{"formula": "wurtzite AlN", "sg": "P63mc", "case": "Ge on Al's site next to a vacancy of Al, charge 0, spin 1, about C1 symmetry, nucleus: N with 3 Al at 1.87 Å, 3.47 Å from the atom with the most spin", "xc": "r²SCAN on HSE06 geometries", "e²Qq/h (¹⁴N) [MHz]": 4.77, "net spin within the atom's Voronoi cell [electrons]": 0.723}